- amorphous In-Zn-O with In:Zn = 1:2, Zn atom (neighbours O at 1.98, 2.00 and 2.02 Å; H at 1.62 Å; nearest metal Zn at 2.80 Å; 1.62 Å from the defect) at an O vacancy holding two H (charge 0; as two H on metals; the missing O was bonded to 1 In and 3 Zn; nearest metals Zn at 1.8 Å, In at 1.8 Å, Zn at 2.2 Å, Zn at 2.7 Å and In at 3.2 Å): r²SCAN (remark: such values missed their lab check; a learned potential made the glass) quadrupole coupling C_Q of ⁶⁷Zn 29.1 MHz, field-gradient asymmetry η 0.52